Al1 Ga5 P6(010) surface in Cm, No. 8, 5.8 Å thick layer by HSE06@PBE -> electron affinity 4.80 eV